{"compound": "HgCl2", "space_group": "Pnma, No. 62", "method": "r2SCAN+rVV10", "minimum optical phonon frequency at q = 0 [1/cm]": 10, "highest Γ-point phonon frequency including LO–TO splitting [1/cm]": 376}
{"compound": "GaReV6", "space_group": "Pm-3, No. 200", "method": "phonons alone in r2SCAN, at 300 K", "300 K mean free path of conduction electrons [nm]": 3.0}
{"compound": "ZrSeS", "space_group": "P3m1, No. 156", "system": "temperature: 300, bands: hse06, carriers: electrons, doping: 19", "method": "r2SCAN's bands fitted to HSE06's (with spin-orbit coupling)", "band gap used in the calculation (HSE06 with spin-orbit coupling) [eV]": 0.95}
{"compound": "Be2NiCo", "space_group": "Fm-3m, No. 225", "system": "compare: elements", "method": "RPBE", "V_0 (RPBE) [A^3/atom]": 8.97, "formation energy computed using the RPBE functional [eV per atom]": -0.389}